Calculated properties

- Al/Hf(0001) (single adatom): transition-state theory on RPBE with PBEsol's prefactor (remark: the same calculation in r2SCAN+rVV10 missed its lab check on barriers; the slab's magnetism may be an artefact) adatom hop rate per path along the easy diffusion direction at 25 °C 1.9e+09 s⁻¹, adatom hop rate per path along the easy diffusion direction at 100 °C 9e+09 s⁻¹, adatom hop rate per path along the easy diffusion direction at 250 °C 5.4e+10 s⁻¹, adatom hop rate per path along the easy diffusion direction at 400 °C 1.4e+11 s⁻¹
- thermal ALD of NbSi2 on Si-terminated NbSi2(10-12) from NbH3Cp2, then SiH4, then H2, doses: 10 Pa for 2 s then 100 Pa for 10 s then 100 Pa for 10 s, with 5 s purges: a mean-field microkinetic model on optB88-vdW//rev-vdW-DF2 (worse than guessing on published processes) (remark: this model missed its lab check; the model has no sink for the precursor's carbon, so any that stays limits growth; saturation is unsure, as dense layers rebuild the surface; no growth of NbSi2; that may be false, as this functional puts deposition too far uphill) net areal density of Nb atoms added per cycle at 100 °C 0.00 atoms/nm², net areal density of Si atoms added per cycle at 100 °C 0.00 atoms/nm²
- LiF(100), ligand transfer F* + SOCl2 → Cl* + SOFCl, which hands Cl to a top Li atom (originally bonded to 5 F), 1.18 nm² cell: transition-state theory on r2SCAN+rVV10 (remark: this method missed its lab check on barriers; a lower path may exist) log10 of the rate in s⁻¹ at which a free site reacts over the barrier with the gas at 1 Torr, 150 °C -9.0, log10 of the rate in s⁻¹ at which a free site reacts over the barrier with the gas at 1 Torr, 250 °C -7.2, log10 of the rate in s⁻¹ at which a free site reacts over the barrier with the gas at 1 Torr, 350 °C -5.9, lg(k/s⁻¹) at 150 °C, reactant already adsorbed -1.9, lg(k/s⁻¹) at 250 °C, reactant already adsorbed 0.8, lg(k/s⁻¹) at 350 °C, reactant already adsorbed 2.6
- an O vacancy near the interface of orthorhombic HfO2(100) on amorphous Al2O3, 0.1 Å into the orthorhombic HfO2 from interface 2, at a site bonded to 1 Al + 2 Hf: HSE06 (remark: one site in one model; a metastable level; this method missed its lab check; includes rebonding) vertical level for charge +1 → +2 above the VBM of orthorhombic HfO₂ 2.61 eV, reorganisation energy released in charge state +2 after vertical charge transition from +1 2.02 eV, 1D configuration coordinate offset ΔQ, charge states +2/+1 5.4 amu^½ Å
- HfO2 in Pca21, La on Hf's site next to interstitial H, charge -1, spin 1/2, about C1 symmetry, nucleus: Hf with 7 O at 2.00 to 2.29 Å and 1 H at 2.21 Å, 2.21 Å from the atom with the most spin: PBEsol on HSE06 geometries (remark: this charge is never the stable one; the electron may be partly the host's own) N↑ − N↓ in the atom's Voronoi cell 0.052 electrons
- the gas-phase ligand exchange AlH(CH3)2 + SiH4 → AlH2(CH3) + SiH3CH3: ωB97M-V//ωB97X-D3(BJ) (remark: not checked against measurements) Δ_rH(298 K) 3.7 kJ mol⁻¹, Gibbs free energy of reaction at 100 °C and 1 bar 2.1 kJ mol⁻¹, Gibbs free energy of reaction at 200 °C and 1 bar 1.3 kJ mol⁻¹, Gibbs free energy of reaction at 300 °C and 1 bar 0.4 kJ mol⁻¹, Gibbs free energy of reaction at 400 °C and 1 bar -0.5 kJ mol⁻¹
- the transition state of the gas-phase ligand exchange MoO2(acac)2 + SiH(CH3)3 → MoH(O)2(acac) + Si(CH3)3(OC(CH3)(CHC(CH3)(O))), singlet path; acac: acetylacetonate: ωB97X-D3(BJ) breaking Mo–O bond length 2.12 angstrom, Mo-O Mayer bond order (breaking bond) 0.48, breaking Si–H bond length 1.62 angstrom, Si-H Mayer bond order (breaking bond) 0.43, Mo-H distance (forming bond) 1.82 angstrom, forming-bond Mo-H Mayer BO 0.47
- the reaction MoP(PF3)4* → MoP(PF3)3* + PF3* on Mo/N-terminated β-Mo2N(001): RPBE//rev-vdW-DF2 (remark: a pose with a barely broken bond is lower; the barrier may be too low, as DFT didn't follow the whole path; an earlier saddle may be higher) energy barrier for the surface reaction from the adsorbed initial state 0.20 eV
- second Si–N cleavage intermediate of Si(NH₂)₃-NH₂ (SiN_x cluster model) in water with HF₂⁻ as the attacking species, no further explicit waters, etchant at 1 mol/L, associative path; at this point: adduct: B3LYP-D4/C-PCM distance between the central Si and the leaving N 1.987 angstrom, interatomic distance between Si and F in the new bond 1.739 angstrom, angle θ between the newly formed bond and the bond to the leaving group (LG) 180 degrees
- Si(100)-2×1 with the dangling bond of every dimer atom saturated by one I, etch step (*Si)2(*SiI)SiI + HF(g) → (*Si)2(*SiI)SiF + HI(g) (HF replacing I), 1.18 nm² cell: r2SCAN+rVV10 (remark: not checked against measurements; includes the strain of a crowded layer) energy of adsorption before reaction (negative = favourable) -0.23 eV, energy of the separated products relative to the separated reactants -0.38 eV, final-state energy relative to the separated reactants (products still adsorbed) -0.67 eV, desorption energy of the gas-phase product 0.29 eV
- (0001)-oriented β-Si₃N₄ capped with Cl and NH at respective areal densities of 6.0 and 6.0 per nm², etch step (*N)2SiCl2 + HF(g) → (*N)SiCl2F + *NH (HF breaking the Si-N back bond; once the site has reacted with 1 HCl; the site also has a dative bond to *NH2), 1.50 nm² cell: HSE06-D3(BJ)//r2SCAN+rVV10 with a ωB97M-V cluster correction (remark: not checked against measurements; includes the relief of any strain from the step before; other bonds change too) E(product) − E(separated reactants) -1.82 eV
- the gas-phase abstraction Cu(iPr-amd) + O → Cu(CH3CH(CH3)NC(CH2)NCH(CH3)CH3) + OH, iPr-amd: N,N'-diisopropylacetamidinate: ωB97M-V//ωB97X-D3(BJ) (remark: this method missed its lab check on transition metals' reaction enthalpies) Δ_rH(298 K) -25.4 kJ mol⁻¹, Gibbs free energy of reaction at 100 °C and 1 bar -34.1 kJ mol⁻¹, Gibbs free energy of reaction at 200 °C and 1 bar -36.7 kJ mol⁻¹, Gibbs free energy of reaction at 300 °C and 1 bar -39.5 kJ mol⁻¹, Gibbs free energy of reaction at 400 °C and 1 bar -42.3 kJ mol⁻¹
- alpha-quartz silica, interstitial F neighboring substitutional S on the O site (Fᵢ–S_O), in its lowest form at each charge: HSE06 (remark: not checked against measurements) formation energy change ΔE_form at the VBM for defect charge +1 and a -1.5% hydrostatic change in cell volume 73 meV, formation energy change ΔE_form at the VBM for defect charge +1 and a +1.5% hydrostatic change in cell volume -60 meV, change in defect formation energy at -2% biaxial strain in the (001) plane for charge state +1, with the Fermi level at the VBM 177 meV, change in defect formation energy at +2% biaxial strain in the (001) plane for charge state +1, with the Fermi level at the VBM -97 meV, change in defect formation energy at -1% strain under uniaxial stress along [100] for charge state +1, most favorable orientation, Fermi level at the VBM 20 meV, change in defect formation energy at +1% strain under uniaxial stress along [100] for charge state +1, most favorable orientation, Fermi level at the VBM -37 meV
- SiHI3 adsorbed on Ni-terminated δ-Ni2Si(100) (axes b < a < c) precovered with 2.9 PF3 per nm², 1.05 nm² cell: r2SCAN+rVV10//rev-vdW-DF2 (remark: the same calculation in rev-vdW-DF2 missed its lab check on clean surfaces; the layer rearranges into a higher form than its reference, and a lower one may exist; an adsorbate has partly split; an adsorbed state may be short-lived) E_ads (negative if bound) -2.56 eV
- wurtzite Al0.75Sc0.25N with Zn on 2.08% of the cation sites and Zr on 2.08% of the cation sites, stress-free, one quasi-random Al34Sc12ZrZnN48 cell, uniform polarization reversal through the layered hexagonal structure: PBEsol (remark: the same calculation in r2SCAN+rVV10 missed its lab check; real films switch at far lower fields) forward intrinsic coercive field (maximum-slope estimate from the switching path) 12.7 MV/cm, backward-switching intrinsic E_c, from the steepest gradient of the energy–polarization path 11.9 MV/cm
- amorphous In-Ga-Zn oxide (In:Ga:Zn = 2:3:1), O atom (neighbours Ga at 1.87 Å (which has 5 O), Ga at 1.92 Å (4 O), Zn at 2.05 Å (5 O); 2.42 Å from the defect) at an O vacancy holding one H (charge -1; as H on metal; the missing O was bonded to 1 In, 2 Ga and 1 Zn; nearest metals Zn at 1.6 Å, Ga at 2.0 Å, Ga at 2.1 Å, In at 2.5 Å and Ga at 2.9 Å): LAK on r2SCAN geometries (remark: such values missed their lab check; a learned potential made the glass; it may ionize in a larger cell; metals trap two of the electrons, and in HSE06 such forms are almost never as stable as charge +1) ¹⁷O quadrupolar coupling constant C_Q 5.48 MHz, electric field gradient asymmetry parameter 0.16
- Br_S-doped wurtzite CdS (P63mc, 6.25% of S sites, 1.2×10²¹ cm⁻³), periodic array of neutral dopants, at the undoped r2SCAN+rVV10 lattice, no spin-orbit coupling: r2SCAN (remark: the same calculation in HSE06 missed its lab check) computed doping-induced band gap change between the host-like band edges -0.073 eV
- bare GaN(10-10), surface N atom (bonded to 3 Ga, and to C of the adsorbate; 0.3 Å below the adsorbate-free surface's top heavy atom) beside intact adsorbed CO2, coverage 1.01 per nm²: r2SCAN ΔSCF on r2SCAN+rVV10 geometries (remark: its lab check passed, but had no case like this) E_B(N 1s) (adsorbate-free surface E_vac = 0, calibrated to one experimental line) 402.70 eV, N 1s core-level shift with respect to the substrate line 0.91 eV, initial-state contribution to the N 1s core-level shift relative to the substrate peak 0.17 eV, final-state contribution to the N 1s core-level shift relative to the substrate peak 0.74 eV
- the reaction HfHNCl* → HfHCl* + N* on Hf/N-terminated HfN(100): rev-vdW-DF2 Hf-N bond length in the transition state (breaking bond) 2.89 angstrom, imaginary frequency of the transition state (magnitude, rigid slab) 66 cm^-1, q_ads(TS), net Bader charge -1.42 e, change in forward activation energy on including zero-point energy -0.03 eV
- clean Mo(110), band of the symmetric N-H stretch of NH2 bonded to Mo and N (one mode per cell) at the reacting site after the step N2H4 → NHNH2* + H* (N2H4 dissociates at a bond to H), 1.1 nm² cell: r2SCAN+rVV10 (remark: such values missed their lab check in r2SCAN+rVV10; the product may have lower forms) harmonic frequency ω 3344 cm^-1, Morse estimate of the anharmonic vibrational wave number 3172 cm^-1, harmonic wavenumber ν̃ of the deuterated analogue (D instead of H) 2414 cm^-1
- AlN (aluminum nitride), substitutional S on the N site neighboring substitutional Hf on the Al site (SN–HfAl), charge 0, spin 1, about C3v symmetry, nucleus: Al with 4 N at 1.84 to 1.91 Å, 3.2 Å from the atom with the most spin, mean of 6 alike: r2SCAN on HSE06 geometries (remark: the sign means little, as η is near 1) quadrupole coupling constant C_Q(²⁷Al) -3.33 MHz
- gaseous SiH3F, name: fluorosilane: binary-encounter-Bethe (BEB) theory on G0W0 levels//ωB97X-D3(BJ) (remark: this method missed its lab check) σ_max (total electron-impact ionization) 5.03 Å²
- Ru(0001) with a quarter monolayer of atomic oxygen adsorbed at hcp hollows in a (2×2) arrangement, surface O atom (bonded to Ru, and to W of the adsorbate; 0.9 Å above the adsorbate-free surface's top heavy atom) beside the adsorbed product of the step WF6 → WF5* + F*, coverage 0.99 per nm²: r2SCAN on r2SCAN+rVV10 geometries (remark: the product may have lower forms) atoms-in-molecules (AIM) charge on O in the ground state -0.94 e, Bader charge of O with the core hole (hole charge included) -0.65 e
- NbN (niobium nitride) in P6̄m2, substitutional Zn on the N site (ZnN), rich limits set by the pure elements or spontaneous vacancies, ignoring other compounds: PBEsol on r2SCAN geometries (remark: not checked against measurements) dissolution energy of Zn from bulk Zn (Nb-rich) 5.85 eV, dissolution energy of Zn from bulk Zn (N-rich) 8.51 eV